Simulation summary

Formula & Space group & System & Method & Remark & Result \\
\hline
NbVPd2 & P4/mmm, no. 123 & - & HSE06 & - & V/N 14.9 Å3/atom \\
In2Bi2Te5 & P-3m1, no. 164 & - & HSE06+D3(BJ) & - & V/N 30.3 Å3/atom \\
Ag5Pt & Cmmm, no. 65 & - & SevenNet-0 (machine-learned potential) & - & bulk modulus K 108 GPa \\
ZnPbF6 & R-3, no. 148 & +3% uniaxial deformation along [1-100], cell otherwise fixed & PBEsol & - & lowest optical phonon frequency at Γ (imaginary shown as negative) 97.50 1/cm \\
Ba2SrB2O6 & R-3m & - & PBEsol & - & V/N 14.7 Å3/atom \\
TiCuAl3 & P3m1, no. 156 & - & PBEsol & - & V/N 16.2 Å3/atom \\
CsCl-type MnPd & - & [110], [001] shear strain component = +5.4% & PBEsol+SOC & not the ground state & net spin moment 2.20 μ_B/atom \\
vulcanite CuTe & - & biaxially strained by +3% in the (001) plane & rVV10 & without LO-TO splitting & highest phonon wavenumber at q = 0 (without LO–TO splitting) 174 1/cm \\